{"formula": "amorphous In-Ga-Zn oxide (In:Ga:Zn = 4:2:3)", "case": "In atom (bonded to 5 O; 3.90 Å from the defect) at interstitial H (charge -1; as H on metal; nearest metals In at 1.7 Å, In at 2.4 Å, In at 3.1 Å, Zn at 3.3 Å and Zn at 3.6 Å)", "xc": "r2SCAN meta-GGA", "remark": "not checked against measurements; a learned potential made the glass; usually not the lowest form at this charge; without the cell's charged background, about 0.2 eV higher per unit of positive charge; with the core hole its sign may differ", "initial-state contribution to the In 1s binding energy shift from the average over In atoms in the defect-free film [eV]": -0.10, "In 1s binding energy shift in the initial-state approximation, relative to the same atom without the defect [eV]": -0.02}
{"formula": "InGaZnO4 (amorphous, low density, 5.24 g/cm³)", "case": "In atom (bonded to 5 O; 3.01 Å from the defect) at interstitial H (charge +1; as a hydroxyl; nearest metals Ga at 2.5 Å, Zn at 2.7 Å, In at 2.9 Å, Ga at 3.0 Å and In at 3.0 Å)", "xc": "r2SCAN meta-GGA", "remark": "not checked against measurements; a learned potential made the glass; without the cell's charged background, about 0.2 eV higher per unit of positive charge; with the core hole its sign may differ", "initial-state contribution to the In 1s binding energy shift from the average over In atoms in the defect-free film [eV]": 0.10, "In 1s binding energy shift in the initial-state approximation, relative to the same atom without the defect [eV]": 0.13}
{"formula": "a-In2O3", "case": "In atom (bonded to 5 O; 3.40 Å from the defect) at an O vacancy (charge 0; the missing O was bonded to 3 In; nearest metals In at 1.8 Å, In at 1.8 Å, In at 2.5 Å, In at 3.4 Å and In at 3.7 Å)", "xc": "r2SCAN meta-GGA", "remark": "not checked against measurements; a learned potential made the glass; with the core hole its sign may differ", "initial-state contribution to the In 1s binding energy shift from the average over In atoms in the defect-free film [eV]": 0.21, "In 1s binding energy shift in the initial-state approximation, relative to the same atom without the defect [eV]": 0.01}
{"formula": "amorphous InGaZnO_x (In/Ga/Zn molar ratio 5/1/3)", "case": "In atom (with a share of the trapped electrons; neighbours O at 2.22, 2.27, 2.29, 2.31 and 2.31 Å; nearest metal Zn at 2.68 Å; 4.77 Å from the defect) at interstitial H (charge -1; as a hydroxyl; nearest metals Zn at 2.4 Å, Zn at 2.4 Å, In at 2.7 Å, In at 2.7 Å and Ga at 2.7 Å)", "xc": "r2SCAN meta-GGA", "remark": "not checked against measurements; a learned potential made the glass; it may ionize in a larger cell; metals trap two of the electrons, and in HSE06 such forms are almost never as stable as charge +1; without the cell's charged background, about 0.2 eV higher per unit of positive charge; with the core hole its sign may differ", "initial-state contribution to the In 1s binding energy shift from the average over In atoms in the defect-free film [eV]": 0.25, "In 1s binding energy shift in the initial-state approximation, relative to the same atom without the defect [eV]": -0.70}
{"formula": "amorphous InGaZnO_x (In/Ga/Zn molar ratio 3/1/2)", "case": "In atom (bonded to 5 O; 3.03 Å from the defect) at an O vacancy holding two H (charge +2; as one H on metal and a hydroxyl; the missing O was bonded to 1 In, 1 Ga and 2 Zn; nearest metals Zn at 1.7 Å, Ga at 2.0 Å, Zn at 2.1 Å, In at 3.0 Å and Ga at 3.4 Å)", "xc": "r2SCAN meta-GGA", "remark": "not checked against measurements; a learned potential made the glass; includes a lasting rearrangement of the glass; without the cell's charged background, about 0.2 eV higher per unit of positive charge; with the core hole its sign may differ", "initial-state contribution to the In 1s binding energy shift from the average over In atoms in the defect-free film [eV]": 0.25, "In 1s binding energy shift in the initial-state approximation, relative to the same atom without the defect [eV]": -0.53}
{"formula": "amorphous In-Zn oxide (In:Zn = 1:3)", "case": "In atom (bonded to 5 O; 2.57 Å from the defect) at an O vacancy (charge +2; the missing O was bonded to 2 In and 2 Zn; nearest metals Zn at 1.8 Å, Zn at 2.4 Å, In at 2.6 Å, Zn at 2.6 Å and In at 2.7 Å)", "xc": "r2SCAN meta-GGA", "remark": "not checked against measurements; a learned potential made the glass; without the cell's charged background, about 0.2 eV higher per unit of positive charge; with the core hole its sign may differ", "initial-state contribution to the In 1s binding energy shift from the average over In atoms in the defect-free film [eV]": -0.06, "In 1s binding energy shift in the initial-state approximation, relative to the same atom without the defect [eV]": 0.07}
{"formula": "amorphous InGaZnO_x (In/Ga/Zn molar ratio 2/1/1)", "case": "In atom (bonded to 4 O; to 5 O without the defect; 2.79 Å from the defect) at an O vacancy (charge +2; the missing O was bonded to 3 In and 1 Zn; nearest metals Zn at 2.1 Å, In at 2.2 Å, In at 2.8 Å, In at 2.9 Å and Ga at 3.1 Å)", "xc": "r2SCAN meta-GGA", "remark": "not checked against measurements; a learned potential made the glass; includes a lasting rearrangement of the glass; without the cell's charged background, about 0.2 eV higher per unit of positive charge; with the core hole its sign may differ", "initial-state contribution to the In 1s binding energy shift from the average over In atoms in the defect-free film [eV]": 0.27, "In 1s binding energy shift in the initial-state approximation, relative to the same atom without the defect [eV]": 0.06}
{"formula": "amorphous In-Ga oxide (In:Ga = 3:1)", "case": "In atom (bonded to 5 O; 3.76 Å from the defect) at an O vacancy holding one H (charge +1; as H on metal; the missing O was bonded to 3 In and 1 Ga; nearest metals In at 2.0 Å, In at 2.2 Å, In at 2.3 Å, Ga at 2.9 Å and In at 3.7 Å)", "xc": "r2SCAN meta-GGA", "remark": "not checked against measurements; a learned potential made the glass; without the cell's charged background, about 0.2 eV higher per unit of positive charge; with the core hole its sign may differ", "initial-state contribution to the In 1s binding energy shift from the average over In atoms in the defect-free film [eV]": -0.23, "In 1s binding energy shift in the initial-state approximation, relative to the same atom without the defect [eV]": -0.01}
{"formula": "amorphous InGaZnO_x (In/Ga/Zn molar ratio 4/1/1)", "case": "In atom (bonded to 5 O; 3.87 Å from the defect) (the higher in shift of 2 such) at an O vacancy (charge 0; the missing O was bonded to 1 In and 2 Ga; nearest metals Ga at 1.4 Å, In at 1.9 Å, Ga at 2.0 Å, In at 3.5 Å and In at 3.6 Å)", "xc": "r2SCAN meta-GGA", "remark": "not checked against measurements; a learned potential made the glass; with the core hole its sign may differ", "initial-state contribution to the In 1s binding energy shift from the average over In atoms in the defect-free film [eV]": 0.43, "In 1s binding energy shift in the initial-state approximation, relative to the same atom without the defect [eV]": 0.26}
{"formula": "amorphous In-Ga-Zn oxide (In:Ga:Zn = 1:2:1)", "case": "In atom (with a share of the trapped electrons; neighbours O at 2.19, 2.25, 2.25, 2.28 and 2.31 Å; nearest metal Ga at 2.76 Å; 1.67 Å from the defect) at an O vacancy (charge 0; the missing O was bonded to 1 In, 2 Ga and 1 Zn; nearest metals Ga at 1.6 Å, In at 1.7 Å, Ga at 2.5 Å, Zn at 2.6 Å and In at 3.8 Å)", "xc": "r2SCAN meta-GGA", "remark": "not checked against measurements; a learned potential made the glass; with the core hole its sign may differ", "initial-state contribution to the In 1s binding energy shift from the average over In atoms in the defect-free film [eV]": 0.09, "In 1s binding energy shift in the initial-state approximation, relative to the same atom without the defect [eV]": 0.34}
{"formula": "amorphous In-Ga oxide (In:Ga = 1:1)", "case": "In atom (bonded to 6 O; 3.77 Å from the defect) at interstitial H (charge +1; as a hydroxyl; nearest metals Ga at 2.5 Å, Ga at 2.6 Å, In at 2.7 Å, In at 3.0 Å and In at 3.0 Å)", "xc": "r2SCAN meta-GGA", "remark": "not checked against measurements; a learned potential made the glass; without the cell's charged background, about 0.2 eV higher per unit of positive charge; with the core hole its sign may differ", "initial-state contribution to the In 1s binding energy shift from the average over In atoms in the defect-free film [eV]": 0.28, "In 1s binding energy shift in the initial-state approximation, relative to the same atom without the defect [eV]": 0.16}
{"formula": "amorphous In-Ga-Zn oxide (In:Ga:Zn = 10:1:1)", "case": "In atom (bonded to 6 O; 3.91 Å from the defect) at an O vacancy (charge +2; the missing O was bonded to 2 In and 1 Ga; nearest metals In at 2.0 Å, In at 2.2 Å, Ga at 2.3 Å, In at 3.6 Å and Zn at 3.8 Å)", "xc": "r2SCAN meta-GGA", "remark": "not checked against measurements; a learned potential made the glass; includes a lasting rearrangement of the glass; without the cell's charged background, about 0.2 eV higher per unit of positive charge; with the core hole its sign may differ", "initial-state contribution to the In 1s binding energy shift from the average over In atoms in the defect-free film [eV]": 0.21, "In 1s binding energy shift in the initial-state approximation, relative to the same atom without the defect [eV]": 0.20}
{"formula": "amorphous InGaZnO_x (In/Ga/Zn molar ratio 2/2/1)", "case": "In atom (bonded to 5 O; 2.80 Å from the defect) at interstitial H (charge -1; as a hydroxyl; nearest metals Zn at 2.5 Å, In at 2.7 Å, In at 2.8 Å, Ga at 2.9 Å and Zn at 2.9 Å)", "xc": "r2SCAN meta-GGA", "remark": "not checked against measurements; a learned potential made the glass; it may ionize in a larger cell; metals trap two of the electrons, and in HSE06 such forms are almost never as stable as charge +1; includes a lasting rearrangement of the glass; without the cell's charged background, about 0.2 eV higher per unit of positive charge; with the core hole its sign may differ", "initial-state contribution to the In 1s binding energy shift from the average over In atoms in the defect-free film [eV]": 0.55, "In 1s binding energy shift in the initial-state approximation, relative to the same atom without the defect [eV]": 0.27}
{"formula": "amorphous indium gallium oxide with an atomic In:Ga ratio of 1:5", "case": "In atom (bonded to 6 O and 1 H; to 6 O without the defect; 2.29 Å from the defect) at interstitial H (charge -1; as H on metal; nearest metals Ga at 1.7 Å, In at 2.3 Å, Ga at 2.5 Å, In at 2.8 Å and In at 3.1 Å)", "xc": "r2SCAN meta-GGA", "remark": "not checked against measurements; a learned potential made the glass; usually not the lowest form at this charge; without the cell's charged background, about 0.2 eV higher per unit of positive charge; with the core hole its sign may differ", "initial-state contribution to the In 1s binding energy shift from the average over In atoms in the defect-free film [eV]": 0.12, "In 1s binding energy shift in the initial-state approximation, relative to the same atom without the defect [eV]": -0.08}
{"formula": "amorphous indium zinc oxide with an atomic In:Zn ratio of 2:1", "case": "In atom (bonded to 4 O; to 5 O without the defect; 2.15 Å from the defect) at an O vacancy (charge 0; the missing O was bonded to 3 In and 1 Zn; nearest metals In at 1.7 Å, Zn at 1.8 Å, In at 2.2 Å, In at 3.0 Å and In at 3.3 Å)", "xc": "r2SCAN meta-GGA", "remark": "not checked against measurements; a learned potential made the glass; it may ionize in a larger cell; with the core hole its sign may differ", "initial-state contribution to the In 1s binding energy shift from the average over In atoms in the defect-free film [eV]": 0.27, "In 1s binding energy shift in the initial-state approximation, relative to the same atom without the defect [eV]": 0.35}
{"formula": "amorphous InGaZnO_x (In/Ga/Zn molar ratio 5/1/6)", "case": "In atom (bonded to 5 O; 3.76 Å from the defect) at an O vacancy holding one H (charge -1; as H on metal; the missing O was bonded to 2 In and 2 Zn; nearest metals Zn at 2.0 Å, Zn at 2.1 Å, In at 2.1 Å, In at 2.3 Å and In at 3.7 Å)", "xc": "r2SCAN meta-GGA", "remark": "not checked against measurements; a learned potential made the glass; metals trap two of the electrons, and in HSE06 such forms are almost never as stable as charge +1; includes a lasting rearrangement of the glass; without the cell's charged background, about 0.2 eV higher per unit of positive charge; with the core hole its sign may differ", "initial-state contribution to the In 1s binding energy shift from the average over In atoms in the defect-free film [eV]": 0.12, "In 1s binding energy shift in the initial-state approximation, relative to the same atom without the defect [eV]": 0.08}